DFT results

1. wurtzite-phase AlN in which phosphorus occupies 2.08% of the anion positions, Al₄₈PN₄₇ supercell, zero stress, monodomain: DFT-HSE06 (remark: the same calculation in r2SCAN+rVV10 missed its lab check) piezoelectric charge constant d33 5.3 pm/V, piezoelectric charge constant d31 -2.2 pm/V, piezoelectric charge constant d15 -2.7 pm/V, d33,f (clamped film, along c) 4.10 pm/V
2. wurtzite-type GaN with lithium substituted on 12.5% and hafnium on 25% of the cation sites, zero stress, single Ga₃₀Hf₁₂Li₆N₄₈ SQS, monodomain state: r²SCAN+rVV10 (remark: this method missed its lab check) piezoelectric charge constant d33 29.7 pm/V, piezoelectric charge constant d31 -9.8 pm/V, piezoelectric charge constant d15 -2.6 pm/V, d33,f (clamped film, along c) 16.78 pm/V
3. Al,F-codoped polar orthorhombic Hf₀.₅Zr₀.₅O₂ (Pca2₁) with Al on 12.5% of cation sites and F on 6.25% of anion sites, zero external stress, one Hf₁₄Zr₁₄Al₄O₆₀F₄ SQS supercell, one domain, index 1 for the long axis and 3 for the polar axis, pointing along P relative to fluorite: DFT-r2SCAN (remark: not checked against measurements; a more distorted form of the stress-free polar phase is lower; uncertain, as one strain is very soft) piezoelectric charge constant d33 -3.1 pm/V, piezoelectric charge constant d31 -11.8 pm/V, piezoelectric charge constant d32 -0.5 pm/V, piezoelectric charge constant d15 -18.4 pm/V, piezoelectric charge constant d24 7.1 pm/V
4. polar orthorhombic (Pca21) HfO₂ with N on 6.25% of the anion sites and compensating vacancies on 3.12% of the O sites, 0 GPa, relaxed Hf₃₂O₅₈N₄ supercell, single domain, 1-axis on the long axis, 3-axis on the polarization vector as defined from cubic fluorite: DFT-r2SCAN (remark: not checked against measurements) piezoelectric charge constant d33 0.1 pm/V, piezoelectric charge constant d31 -1.5 pm/V, piezoelectric charge constant d32 -1.7 pm/V, piezoelectric charge constant d15 -1.4 pm/V, piezoelectric charge constant d24 11.1 pm/V, d33,f (clamped film, along c) -0.85 pm/V
5. wurtzite GaN with Er on 50% of the cation sites, stress-free, one quasi-random Ga24Er24N48 cell, single domain: r²SCAN+rVV10 (remark: this method missed its lab check; uncertain, as one strain is very soft) piezoelectric charge constant d33 35.5 pm/V, piezoelectric charge constant d31 -14.8 pm/V, piezoelectric charge constant d15 -3.0 pm/V
6. wurtzite Zn0.67Mg0.33O with Ga on 12.5% of the cation sites and compensating vacancies on 6.25% of the cation sites, stress-free, one quasi-random Zn23Mg16Ga6O48 cell, single domain: r²SCAN+rVV10 (remark: this method missed its lab check) piezoelectric charge constant d33 30.8 pm/V, piezoelectric charge constant d31 -12.2 pm/V, piezoelectric charge constant d15 -10.0 pm/V, d33,f (clamped film, along c) 13.45 pm/V
7. wz-AlN with a cation-site B concentration of 4.17%, zero stress, single Al₄₆B₂N₄₈ SQS, monodomain state: r²SCAN+rVV10 (remark: this method missed its lab check) piezoelectric charge constant d33 4.8 pm/V, piezoelectric charge constant d31 -2.0 pm/V, piezoelectric charge constant d15 -2.2 pm/V, d33,f (clamped film, along c) 3.74 pm/V
8. wz-ZnO with a cation-site Sr concentration of 4.17%, zero stress, single Zn₄₆Sr₂O₄₈ SQS, monodomain state: r²SCAN+rVV10 (remark: this method missed its lab check) piezoelectric charge constant d33 14.5 pm/V, piezoelectric charge constant d31 -7.1 pm/V, piezoelectric charge constant d15 -15.4 pm/V, d33,f (clamped film, along c) 6.60 pm/V
9. wurtzite-type AlN with zinc substituted on 8.33% and germanium on 8.33% of the cation sites, zero stress, single Al₄₀Zn₄Ge₄N₄₈ SQS, monodomain state: r²SCAN+rVV10 (remark: this method missed its lab check) piezoelectric charge constant d33 4.8 pm/V, piezoelectric charge constant d31 -2.0 pm/V, piezoelectric charge constant d15 -2.9 pm/V, d33,f (clamped film, along c) 3.64 pm/V
10. wz-AlN with a cation-site Gd concentration of 16.7%, zero stress, single Al₄₀Gd₈N₄₈ SQS, monodomain state: r²SCAN+rVV10 (remark: this method missed its lab check) piezoelectric charge constant d33 8.0 pm/V, piezoelectric charge constant d31 -3.6 pm/V, piezoelectric charge constant d15 -4.5 pm/V, d33,f (clamped film, along c) 5.24 pm/V
11. wz-Al₀.₆₇Sc₀.₃₃N with a cation-site B concentration of 4.17%, zero stress, single Al₃₀Sc₁₆B₂N₄₈ SQS, monodomain state: DFT (LDA) (remark: the same calculation in r2SCAN+rVV10 missed its lab check) piezoelectric charge constant d33 36.0 pm/V, piezoelectric charge constant d31 -13.0 pm/V, piezoelectric charge constant d15 -2.3 pm/V, d33,f (clamped film, along c) 16.63 pm/V
12. Ge-doped polar orthorhombic (Pca2_1) ZrO₂ with Ge on 3.12% of the cation sites and uncompensated vacancies on 1.56% of the O sites, zero external stress, one Zr₃₁GeO₆₃ SQS supercell, one domain, index 1 for the long axis and 3 for the polar axis, pointing along P relative to fluorite: DFT-HSE06 (remark: not checked against measurements) piezoelectric charge constant d33 -1.8 pm/V, piezoelectric charge constant d31 -4.2 pm/V, piezoelectric charge constant d32 -2.8 pm/V, piezoelectric charge constant d15 -5.0 pm/V, piezoelectric charge constant d24 7.5 pm/V, d33,f (clamped film, along c) -3.77 pm/V
13. polar Pca2₁ Hf₀.₂₅Zr₀.₇₅O₂ containing Y on 12.5% of cation sites together with compensating O-site vacancies on 3.12% of O sites, zero external stress, one Zr₂₁Hf₇Y₄O₆₂ SQS supercell, one domain, index 1 for the long axis and 3 for the polar axis, pointing along P relative to fluorite: DFT (LDA) (remark: not checked against measurements; a more distorted form of the stress-free polar phase is lower) piezoelectric charge constant d33 -2.6 pm/V, piezoelectric charge constant d31 6.0 pm/V, piezoelectric charge constant d32 -3.8 pm/V, piezoelectric charge constant d15 5.5 pm/V, piezoelectric charge constant d24 17.3 pm/V, d33,f (clamped film, along c) -2.02 pm/V
14. wurtzite-type AlN with calcium substituted on 12.5% and silicon on 12.5% of the cation sites, zero stress, single Al₃₆Ca₆Si₆N₄₈ SQS, monodomain state: DFT (LDA) (remark: the same calculation in r2SCAN+rVV10 missed its lab check) piezoelectric charge constant d33 7.4 pm/V, piezoelectric charge constant d31 -3.1 pm/V, piezoelectric charge constant d15 -4.4 pm/V, d33,f (clamped film, along c) 5.12 pm/V
15. wz-Al₀.₈₃Sc₀.₁₇N with a cation-site Ga concentration of 16.7%, zero stress, single Al₃₂Sc₈Ga₈N₄₈ SQS, monodomain state: DFT-PBEsol (remark: the same calculation in r2SCAN+rVV10 missed its lab check) piezoelectric charge constant d33 10.2 pm/V, piezoelectric charge constant d31 -4.1 pm/V, piezoelectric charge constant d15 -3.3 pm/V, d33,f (clamped film, along c) 6.61 pm/V
16. Sc,Ta-codoped polar orthorhombic HfO₂ (Pca2₁) with 6.25% Sc and 6.25% Ta on the cation sites, zero external stress, one Hf₂₈Sc₂Ta₂O₆₄ SQS supercell, one domain, index 1 for the long axis and 3 for the polar axis, pointing along P relative to fluorite: DFT-HSE06 (remark: not checked against measurements) piezoelectric charge constant d33 -1.6 pm/V, piezoelectric charge constant d31 -4.6 pm/V, piezoelectric charge constant d32 -1.4 pm/V, piezoelectric charge constant d15 -3.9 pm/V, piezoelectric charge constant d24 5.5 pm/V, d33,f (clamped film, along c) -3.18 pm/V
17. wz-Ga₀.₇₅Sc₀.₂₅N with a cation-site Lu concentration of 2.08%, zero stress, single Ga₃₅Sc₁₂LuN₄₈ SQS, monodomain state: DFT-PBEsol (remark: the same calculation in r2SCAN+rVV10 missed its lab check) piezoelectric charge constant d33 10.0 pm/V, piezoelectric charge constant d31 -4.0 pm/V, piezoelectric charge constant d15 -3.7 pm/V, d33,f (clamped film, along c) 6.22 pm/V
18. polar orthorhombic (Pca21) ZrO2 with N on 3.12% of the anion sites and F on 3.12% of the anion sites, 0 GPa, relaxed Zr₃₂O₆₀N₂F₂ supercell, single domain, 1-axis on the long axis, 3-axis on the polarization vector as defined from cubic fluorite: DFT-HSE06 (remark: not checked against measurements) piezoelectric charge constant d33 -1.0 pm/V, piezoelectric charge constant d31 -4.1 pm/V, piezoelectric charge constant d32 -2.4 pm/V, piezoelectric charge constant d15 -4.0 pm/V, piezoelectric charge constant d24 6.7 pm/V, d33,f (clamped film, along c) -2.82 pm/V
19. polar orthorhombic (Pca21) Hf0.5Zr0.5O2 with Y on 3.12% of the cation sites, Sc on 3.12% of the cation sites and compensating vacancies on 1.56% of the O sites, stress-free, one quasi-random Hf15Zr15YScO63 cell, single domain, axis 1 the long one and 3 along the polarization as counted from fluorite: DFT (LDA) (remark: not checked against measurements) piezoelectric charge constant d33 -2.8 pm/V, piezoelectric charge constant d31 -0.5 pm/V, piezoelectric charge constant d32 -2.3 pm/V, piezoelectric charge constant d15 -1.3 pm/V, piezoelectric charge constant d24 8.8 pm/V, d33,f (clamped film, along c) -3.80 pm/V
20. wurtzite-type ZnO with lithium substituted on 4.17% and indium on 4.17% of the cation sites, zero stress, single Zn₄₄Li₂In₂O₄₈ SQS, monodomain state: DFT-HSE06 (remark: the same calculation in r2SCAN+rVV10 missed its lab check) piezoelectric charge constant d33 11.3 pm/V, piezoelectric charge constant d31 -5.4 pm/V, piezoelectric charge constant d15 -10.5 pm/V, d33,f (clamped film, along c) 6.09 pm/V
21. polar orthorhombic (Pca21) HfO2 with Sb on 18.8% of the cation sites and compensating vacancies on 4.69% of the O sites, stress-free, one quasi-random Hf26Sb6O61 cell, single domain, axis 1 the long one and 3 along the polarization as counted from fluorite: DFT-PBEsol (remark: not checked against measurements) piezoelectric charge constant d33 -2.3 pm/V, piezoelectric charge constant d31 -6.8 pm/V, piezoelectric charge constant d32 -3.6 pm/V, piezoelectric charge constant d15 -13.3 pm/V, piezoelectric charge constant d24 5.4 pm/V, d33,f (clamped film, along c) -4.95 pm/V
22. wurtzite-type Al₀.₇₅Sc₀.₂₅N containing Ti at 12.5% of cation sites and charge-balancing cation vacancies at 4.17% of cation sites, zero stress, single Al₂₈Sc₁₂Ti₆N₄₈ SQS, monodomain state: DFT-HSE06 (remark: the same calculation in r2SCAN+rVV10 missed its lab check; uncertain, as one strain is very soft; functionals disagree widely) piezoelectric charge constant d33 53.7 pm/V
23. polar orthorhombic (Pca21) Hf₀.₅Zr₀.₅O₂ with N on 9.38% of the anion sites and compensating vacancies on 4.69% of the O sites, zero external stress, one Hf₁₆Zr₁₆O₅₅N₆ SQS supercell, one domain, index 1 for the long axis and 3 for the polar axis, pointing along P relative to fluorite: DFT (LDA) (remark: not checked against measurements; the polar phase is strongly distorted; a more distorted form of the stress-free polar phase is lower) piezoelectric charge constant d33 -1.7 pm/V, piezoelectric charge constant d31 4.0 pm/V, piezoelectric charge constant d32 -2.9 pm/V, piezoelectric charge constant d15 2.8 pm/V, piezoelectric charge constant d24 11.7 pm/V, d33,f (clamped film, along c) -1.52 pm/V
24. wz-AlN with a cation-site Y concentration of 4.17%, zero stress, single Al₄₆Y₂N₄₈ SQS, monodomain state: DFT-r2SCAN (remark: the same calculation in r2SCAN+rVV10 missed its lab check) piezoelectric charge constant d33 5.8 pm/V, piezoelectric charge constant d31 -2.4 pm/V, piezoelectric charge constant d15 -2.9 pm/V, d33,f (clamped film, along c) 4.34 pm/V
25. polar orthorhombic (Pca21) ZrO2 with Y on 6.25% of the cation sites, Ga on 6.25% of the cation sites and compensating vacancies on 3.12% of the O sites, stress-free, one quasi-random Zr28Y2Ga2O62 cell, single domain, axis 1 the long one and 3 along the polarization as counted from fluorite: DFT-PBEsol (remark: not checked against measurements; functionals disagree widely) piezoelectric charge constant d33 -5.0 pm/V, d33,f (clamped film, along c) -4.73 pm/V
26. ferroelectric HfO₂ (space group Pca2_1) doped with aluminum at 12.5% of the cation sites in clusters of neighboring atoms and compensated by vacancies at 3.12% of the oxygen sites, 0 GPa, relaxed Hf₂₈Al₄O₆₂ supercell, single domain, 1-axis on the long axis, 3-axis on the polarization vector as defined from cubic fluorite: DFT-HSE06 (remark: not checked against measurements) piezoelectric charge constant d33 -2.8 pm/V, piezoelectric charge constant d31 -5.3 pm/V, piezoelectric charge constant d32 -0.2 pm/V, piezoelectric charge constant d15 -4.9 pm/V, piezoelectric charge constant d24 4.4 pm/V, d33,f (clamped film, along c) -3.89 pm/V
27. polar Pca2₁ Hf₀.₅Zr₀.₅O₂ containing Nd on 12.5% of cation sites together with compensating O-site vacancies on 3.12% of O sites, zero external stress, one Hf₁₄Zr₁₄Nd₄O₆₂ SQS supercell, one domain, index 1 for the long axis and 3 for the polar axis, pointing along P relative to fluorite: DFT-PBEsol (remark: not checked against measurements) piezoelectric charge constant d33 -1.8 pm/V, piezoelectric charge constant d31 1.7 pm/V, piezoelectric charge constant d32 -3.0 pm/V, piezoelectric charge constant d15 4.0 pm/V, piezoelectric charge constant d24 11.1 pm/V, d33,f (clamped film, along c) -2.36 pm/V
28. cation-substituted wurtzite AlN with 12.5 Mg and 12.5 Hf atoms per 100 cation sites and the dopants filling whole columns normal to the basal plane, Al₃₆Mg₆Hf₆N₄₈ supercell, zero stress, monodomain: DFT (LDA) (remark: the same calculation in r2SCAN+rVV10 missed its lab check) piezoelectric charge constant d33 12.3 pm/V, piezoelectric charge constant d31 -4.7 pm/V, piezoelectric charge constant d15 -2.9 pm/V, d33,f (clamped film, along c) 8.07 pm/V
29. wurtzite GaN with Y on 16.7% of the cation sites, stress-free, one quasi-random Ga40Y8N48 cell, single domain: DFT (LDA) (remark: the same calculation in r2SCAN+rVV10 missed its lab check) piezoelectric charge constant d33 8.1 pm/V, piezoelectric charge constant d31 -3.7 pm/V, piezoelectric charge constant d15 -4.9 pm/V, d33,f (clamped film, along c) 5.02 pm/V
30. wz-AlN with a cation-site Sc concentration of 8.33%, zero stress, single Al₄₄Sc₄N₄₈ SQS, monodomain state: DFT (LDA) piezoelectric charge constant d33 8.8 pm/V, piezoelectric charge constant d31 -3.5 pm/V, piezoelectric charge constant d15 -3.1 pm/V, d33,f (clamped film, along c) 6.04 pm/V
31. wurtzite ZnO with Li on 8.33% of the cation sites and Al on 8.33% of the cation sites, stress-free, one quasi-random Zn40Li4Al4O48 cell, single domain: r²SCAN+rVV10 (remark: this method missed its lab check) piezoelectric charge constant d33 13.3 pm/V, piezoelectric charge constant d31 -6.4 pm/V, piezoelectric charge constant d15 -13.1 pm/V, d33,f (clamped film, along c) 6.60 pm/V
32. wurtzite AlN with In on 12.5% of the cation sites and La on 12.5% of the cation sites, stress-free, one quasi-random Al36In6La6N48 cell, single domain: DFT-HSE06 (remark: the same calculation in r2SCAN+rVV10 missed its lab check) piezoelectric charge constant d33 7.7 pm/V, piezoelectric charge constant d31 -3.4 pm/V, piezoelectric charge constant d15 -6.1 pm/V, d33,f (clamped film, along c) 5.21 pm/V